{"compound": "CoPtSi", "space_group": "P4/nmm", "method": "HSE12", "calculated band gap [eV]": 0.00}
{"compound": "CuNi2W", "space_group": "P4/mmm", "method": "LDA", "elastic Debye temperature [K]": 417.7}
{"compound": "Al6InN8Y", "space_group": "Pm", "system": "neutral vacant aluminum site (site 2 of 6), supercell size: 32 atoms", "method": "B3LYP", "calculated gap between filled and empty levels [eV]": 1.517, "net spin moment of the cell [μB]": 3, "largest spin moment on one atom [μB]": 0.638}
{"compound": "ilmenite-type MgGeO3", "space_group": "R-3", "system": "Mn substituting for Mg, 1 in 8", "method": "rSCAN", "net spin moment of the cell [μB]": 5, "largest spin moment on one atom [μB]": 4.505}
{"compound": "AlBaSrZn (11-20) surface", "space_group": "R3m", "system": "film thickness 6.7 Å", "method": "LDA", "remark": "doubtful: it includes the strain energy of another functional's geometry", "surface energy [J/m2]": 0.63}
{"compound": "Mo8IrRuPt4Ni2", "space_group": "Imm2", "method": "PET-OMat-S (machine-learned potential)", "shear modulus (Hill average) [GPa]": 93.28, "Young's modulus (Hill average) [GPa]": 249.4, "highest zone-centre vibration of the computed cell [cm⁻¹]": 238.9, "energy of mixing from Mo4RuPt2Ni and Mo4IrPt2Ni in the Amm2 structure [meV/atom]": 0.188, "Poisson's ratio (Hill average)": 0.337, "longitudinal speed of sound in a polycrystal [km/s]": 5.251}
{"compound": "HgS (110) surface", "space_group": "P4_2/mnm", "system": "film thickness 12.7 Å", "method": "r2SCAN", "mean distance to the nearest neighbour [Å]": 2.497, "distance between the film's outermost nuclei [Å]": 10.31, "shortest distance between two atoms [Å]": 2.428}
{"compound": "CGa2Ta4", "system": "film, in (100) orientation,, around 7 Å in thickness, indices relative to the ordered structure's axes", "method": "rMS-RPBEl", "work function [eV]": 4.22}